With HSE06 hybrid DFT, we obtain for the (11-20) surface of LiBaAlF6 (space group P312) (7.7 Å film) an electron affinity (EA) of 1.34 eV.